First-principles data

bare wurtzite ZnO(10-10), ordered monolayer of the phosphonic acid C6H2F5O3P (R-PO(OH)2 → RPO3H* + H*, R = pentafluorophenyl, H* on a surface anion), 3.98 molecules/nm², 2 per cell by BEEF-vdW on rev-vdW-DF2 geometries (remark: not checked against measurements; protons moved, so the layer isn't quite the equation's product) -> reaction energy per molecule relative to the uncoated surface and gas-phase molecules (negative = favorable) -2.73 eV
Zr atom migration along the coincidence-matched Ir(111)/TiN(111) heterointerface with Ti-terminated TiN, coincidence-site match of 16:13 surface cells, θ = 13.9°, TiN strain 0.8%, 0.8% by r2SCAN (remark: this method missed its lab check; an idealized interface; metastable, as the host can rebuild around the defect) -> activation energy for migration of the Zr–vacancy pair on Ir sites along [-101] 2.70 eV, activation energy for migration of the Zr–vacancy pair on Ir sites along [1-21] 2.70 eV
a 6-atom Mg cluster on bare Ge(100), with buckled dimers (p(2×2)) by r2SCAN+rVV10 (remark: this method missed its lab check; reactions weren't searched for, so a lower one may exist) -> energy of the surface-bond-breaking configuration relative to the lowest-energy intact configuration -0.08 eV
B2Zr [P6/mmm], Li diffusion by exchange with a vacancy, at a Zr lattice site with a paired Zr vacancy, rich limits bounded by the pure elements or by spontaneously forming vacancies, no competing compounds included by PBEsol on r2SCAN geometries (remark: the same calculation in r2SCAN missed its lab check; may not be converged with the cell's size; a lower, disordered structure isn't counted; diffusion in real samples may be far faster) -> Q with thermal equilibrium vacancies (Zr-rich limit) 10.77 eV, Q with thermal equilibrium vacancies (B-rich limit) 7.53 eV
LaF3(0001), reaction La* + 3 F* + 2 CH3SH(g) → La vacancy + LaF(SCH3)2(g) + 2 HF(g) at a top La atom (originally bonded to 9 F), 1.33 nm² cell by RPBE//r2SCAN+rVV10 (remark: r2SCAN+rVV10 missed its lab check on which materials etch) -> net reaction energy per atom removed 5.06 eV
intermediate of the gas-phase ligand exchange Pt(CH3)2(cod) + SiH2I2 → Pt(CH3)(cod)I + SiH2ICH3, singlet, whose only reacting bonds are the old Pt-C and the new Pt-I; cod: 1,5-cyclooctadiene by ωB97X-D3(BJ) -> Pt–C distance (bond broken in the reaction) 2.06 Å, Pt–C Mayer BO (bond cleaved in the reaction) 1.01, Si–I distance (bond broken in the reaction) 3.06 Å, Si–I Mayer BO (bond cleaved in the reaction) 0.23, separation of the platinum and iodine atoms between which the reaction forms a bond 2.72 Å, bond order (Mayer) of the Pt–I bond formed on going from reactants to products 0.66
iridium (100) surface, bare before adsorption, with 3.4 × 10¹⁴ O atoms/cm² adsorbed, removal of one surface atom as IrO3(g), 1.18 nm² slab cell by rev-vdW-DF2//r2SCAN+rVV10 (remark: not checked against measurements; an upper bound) -> E_removal (easiest site found, any ligands from the surface) 6.46 eV
the gas-phase ligand exchange AlF3 + SiH(CH3)3 → AlHF2 + SiF(CH3)3 by ωB97X-D3(BJ) -> ΔS‡ (298 K, 1 bar, singlet path, vs. separated reactants) -158.9 J/(mol K), vibrational zero-point component of Δ‡H on the singlet PES referenced to the separated reactants 4.3 kJ mol⁻¹
amorphous SiO2 with 2.1 OSiMe3 and 2.1 OH per nm², O atom (in C5H10O2; bonded to H and C; donating an H bond to O) of reacted tBuCOOH (turned into C6H13O2 (with CH3 from the slab, on Si)), coverage 0.69 per nm² by HSE06 ΔSCF on r2SCAN+rVV10 geometries (remark: not checked against measurements; one small patch, and a learned potential made the glass; the surface is metastable, as it has a lower form; other products may be lower) -> core-level O 1s binding-energy shift (relative to O bonded to H and C in gaseous tBuCOOH) -2.74 eV
ordered In0.5Al0.5P [P-4m2], Co_In center by r2SCAN -> cobalt Bader net charge at a total defect charge of +1 0.50 e, cobalt Bader net charge at a total defect charge of 0 0.60 e, cobalt Bader net charge at a total defect charge of -1 0.66 e, cobalt Bader net charge at a total defect charge of -2 0.45 e
amorphous Ga2O3, Ga atom (bonded to 4 O at 1.82 to 1.85 Å), defect-free, quenched sample 6 by r2SCAN (remark: such values missed their lab check; a learned potential made the glass) -> ⁷¹Ga quadrupole coupling constant (C_Q) -16.7 MHz, quadrupolar asymmetry parameter η_Q 0.66
a Ga dangling bond (backed by three N) near the interface of HfO2 on GaN(0001), 0.7 Å into the GaN from interface 1, the Ga face, (0001), of GaN against HfO2, total charge 0, reaction: Ga• + NH3 → Ga-NH2 + H by r2SCAN (remark: one path at one site in one model; the released atom ends up bonded, not free; the products have a lower arrangement; the end differs between HSE06 and r2SCAN; only H's modes are counted, with one too many at the saddle; not checked against measurements) -> vibrational zero-point term in the forward activation barrier for ¹H -0.206 eV, zero-point correction to the forward migration or reaction barrier for ²H -0.146 eV, ZPE(transition state) − ZPE(final state) for hydrogen 0.000 eV, ΔE_ZPE,rev (D) 0.000 eV, zero-point energy correction to the reaction energy, with hydrogen -0.206 eV, reaction-energy shift from zero-point motion for ²H -0.146 eV
tetragonal (P42/nmc) Hf0.5Zr0.5O2 with Ga on 3.12% of the cation sites and F on 1.56% of the anion sites, stress-free, one quasi-random Zr16Hf15GaO63F cell by PBEsol (remark: not checked against measurements) -> orientationally averaged ε_∞ 5.31
rhombohedral FOY, Cd_Y center by r2SCAN -> Cd local moment for q = -4 (PAW sphere) 0.02 Bohr magnetons
bare Mo(110), C atom (bonded to H, 2 C and Co; one of 3 alike) of intact adsorbed CoCp2, coverage 0.89 per nm² by PBEsol ΔSCF on r2SCAN+rVV10 geometries (remark: not checked against measurements; partly dissociated, with a bond stretched by over 18%) -> E_B(C 1s) + Φ(adsorbate-free surface) − E_B(C 1s of C bonded to 4 H in gas-phase CH4) -1.90 eV
shorted capacitor of wurtzite Al0.67Sc0.33N (0001) on Al(111) and under Ru(0001), 8 cation planes thick, ordered alloy with zigzag chains of the rarer cation, fcc Al and hcp Ru strained to fit the film, abrupt single-domain model, polarized away from the top interface by LDA on r2SCAN+rVV10 geometries (remark: not checked against measurements) -> electric field across the film thickness (negative when opposing the polarisation) -1.9 MV/cm
4H-SiC [P63mc], Ti on Si's site next to interstitial C, 4H polytype, charge +1, spin 1/2, on the quasi-cubic site of Si, about Cs symmetry, nucleus: Si with 4 C at 1.86 to 1.93 Å, 4.54 Å from the atom with the most spin by HSE06 (remark: this charge is never the stable one; the isotropic part lacks core polarization) -> A_iso(²⁹Si) -34.3 MHz, b(²⁹Si) (A∥ = a + 2b) -3.72 MHz
amorphous 1:1:4 indium-gallium-zinc oxide, O atom (bonded to 2 In and 2 Zn; 3.29 Å from the defect) at an O vacancy with one H 4.2 Å away (charge -1; as H on metal; the missing O was bonded to 1 In and 3 Zn; the metals nearest to the vacant site are Ga at 1.5 Å, In at 1.8 Å, Zn at 2.5 Å, Zn at 2.6 Å and Zn at 3.3 Å) by LAK on r2SCAN geometries (remark: such values missed their lab check; a learned potential made the glass; metals trap two of the electrons, and in HSE06 such forms are almost never as stable as charge +1) -> ¹⁷O quadrupole coupling C_Q (eQV_zz/h) -2.12 MHz
gaseous InMe2(CH2Ph), name: (benzyl)dimethylindium by G0W0@ωB97X-D3(BJ)//ωB97X-D3(BJ) (remark: not checked against measurements) -> vertical ionization energy from occupied level 2 (counted from the HOMO, degenerate levels as one) 9.1 eV, vertical ionization energy from occupied level 3 (counted from the HOMO, degenerate levels as one) 9.4 eV, vertical ionization energy from occupied level 4 (counted from the HOMO, degenerate levels as one) 10.0 eV, vertical ionization energy from occupied level 5 (counted from the HOMO, degenerate levels as one) 11.9 eV, vertical ionization energy from occupied level 6 (counted from the HOMO, degenerate levels as one) 12.2 eV, vertical ionization energy from occupied level 7 (counted from the HOMO, degenerate levels as one) 13.2 eV
MoN [Pnma], Ge diffusion by exchange with a vacancy, on the Mo site, paired with a V_Mo, axes b < c < a by optB86b-vdW on r2SCAN geometries (remark: not checked against measurements; the perfect host can distort, which makes this less sure; a structure wasn't relaxed in its final electronic state) -> impurity–vacancy binding energy (positive if attractive) 0.81 eV
tetragonal OSn, (N_O + V_O) complex, charge -1, C1 but nearly C2 symmetry, atom: the defect's N, with 4 Sn as neighbours by r2SCAN -> single-atom spring constant k_max along the stiffest direction with all other atoms clamped 14.1 eV/Å², second-largest eigenvalue of the single-atom Hessian (all other atoms frozen) 11.7 eV/Å², on-site force constant along the softest direction (all other atoms fixed) 10.2 eV/Å²
AsGa [F-43m], Sb_As substitutional defect at a 90° Shockley partial with Ga core, Burgers vector 1/6⟨112⟩, line along ⟨110⟩, glide plane (111), core structure: glide set, with the double-period reconstruction, one defect per 16.0 Å of line by r2SCAN (remark: this method missed its lab check in Si) -> E_b to the dislocation (E_b > 0 attractive), E_F − E_VBM = 0.21 eV 0.53 eV, E_b to the dislocation (E_b > 0 attractive), E_F − E_VBM = 0.82 eV 0.42 eV
amorphous In-Ga oxide (In:Ga = 3:1), H atom (of a hydroxyl; nearest O at 1.028 and 1.59 Å; its O has In at 2.15 Å (which has 3 O), In at 2.20 Å (6 O)) at interstitial H (charge -1; as a hydroxyl; nearest metals In at 2.6 Å, In at 2.6 Å, In at 2.9 Å, In at 3.2 Å and In at 3.5 Å) by HSE06 on r2SCAN geometries (remark: such values missed their lab check, which had only other elements; a learned potential made the glass; metals trap two of the electrons, and in HSE06 such forms are almost never as stable as charge +1) -> nuclear quadrupole coupling constant C_Q of ²H 0.142 MHz, quadrupolar asymmetry parameter η_Q 0.19
α-Al2O3 [R-3c], C on O's site next to Mg on Al's site, charge -1, spin 1, about C1 symmetry, nucleus: Al with 5 O at 1.87 to 2.01 Å and 1 C at 1.90 Å, 1.9 Å from the atom with the most spin by PBEsol on HSE06 geometries -> ²⁷Al quadrupolar coupling constant -13.6 MHz, ∫(ρ↑ − ρ↓) dV over the atom's Voronoi cell 0.015 electrons